DFT results

## Nb$_2$AsP in Imm2, orthorhombic
r²SCAN results
remark: doubtful
room-temperature resistivity: 26.6 μΩ·cm

## La3YO in Pm-3m
GGA-PBEsol results
room-temperature resistivity: 30.0 μΩ·cm

## Zr$_2$AgZn$_6$ in P6/mmm, hexagonal
r²SCAN results
room-temperature resistivity: 62.7 μΩ·cm

## calcium diazenide in I4/mmm, tetragonal
r²SCAN results
room-temperature resistivity: 15.5 μΩ·cm

## Ta3Te in Pm-3n
r²SCAN results
room-temperature resistivity: 38.4 μΩ·cm

## Sc3ZrAs2 in P-4m2
GGA-PBEsol results
room-temperature resistivity: 48.7 μΩ·cm

## LaNiGe in I41md, on the lattice of LaIrGe
r²SCAN results
room-temperature resistivity: 148.9 μΩ·cm

## W$_2$NbSi$_6$ in Fmmm, orthorhombic
r²SCAN results
room-temperature resistivity: 17.5 μΩ·cm